Within r2SCAN+rVV10, a Fm-3m Rh(111)/F-43m GaAs(111)B stack (remark: this method failed a lab check: work of separation) is found to have a work of separation of 3.08 J m⁻².

Within r2SCAN+rVV10 with HSE06 band edges, Fm-3m VN(100) on top of Pm-3m BaSnO3(100) (remark: this method failed a lab check: a barrier's change between two metals on one substrate) is found to have an electron injection barrier of -0.726 eV and a hole injection barrier of 3.31 eV.

a Fm-3m LaSe(100)/R-3m BaSiF6(10-10) stack was studied in r2SCAN+rVV10 (remark: this method failed a lab check: work of separation), where its work of separation equals 0.320 J m⁻².

a P4_2/mnm MgF2(100)/Pm-3m Ca3SnO(110) stack was studied in r2SCAN+rVV10, where its work of separation equals 0.595 J m⁻², its shortest interatomic distance across the interface equals 2.21 angstrom and its interface dipole equals 1.41 eV.

The (105) surface of MnCoGa (I4mm) was studied in r2SCAN meta-GGA, where its surface energy per unit area equals 1.8 J m⁻².

Within r2SCAN+rVV10 with HSE06 band edges, YOI on WTeS is found to have a conduction-band offset (top layer minus the bottom layer) of 1.96 eV.

Within r2SCAN+rVV10, a Pm-3m ScPt(110)/Fm-3m CeO2(111) stack (remark: this method failed a lab check: work of separation) is found to have a work of separation of 2.15 J m⁻².

a Fm-3m Al(100)/Cmcm AgCuS(010) stack was studied in r2SCAN+rVV10 (remark: this method failed a lab check: work of separation), where its work of separation equals 1.58 J m⁻².